| formula | space group | system | functional | remark | result |
|---|---|---|---|---|---|
| B2 cobalt monoaluminide | Pm-3m | substitutional As on the Co site, 1-in-16 replacement | GGA-PBEsol | - | electronic density of states near the Fermi level (within about 0.4 eV) 0.544 states/eV per atom |
| Ta₃In | Pm-3n | neutral Ta antisite on the In site, Ta-rich environment, 32 atoms per supercell | HSE06 hybrid DFT | doubtful: it includes the strain energy of another functional's geometry | defect formation energy -1.15 eV |
| BaPdN | P42/mmc | O substituting for N, 1 in 8 | HSEsol | - | electronic density of states near the Fermi level (within about 0.4 eV) 0.364 states/eV per atom |
| Mg₂Zn₂S₃Te | Cm | (010) surface, film thickness 10.0 Å | HSE12 | - | E_vac − E_VBM 6.55 eV |
| In₂TeMoO₈ | Cmmm | (100) surface, film thickness 10.1 Å | r²SCAN+SOC | - | surface formation energy 1.53 J/m² |
| MnTeMoO6 | - | neutral Mn vacancy in a sheet, 36-atom cell | r²SCAN+rVV10 | - | total spin magnetic moment of the cell 13 Bohr magnetons; maximum local spin moment 4.207 Bohr magnetons |
| PdNb2Se6 | C2/m | neutral Pd-on-Se antisite (site 1 of 3), 45-atom cell, from the pure elements | DFT-LDA | doubtful: it includes the strain energy of another functional's geometry | defect formation energy 2.38 eV |
| Sc₅SbTe₄ | I4/m | substitutional S on the Te site, 1-in-12 replacement | GGA-PBEsol | - | substitution energy -1.78 eV |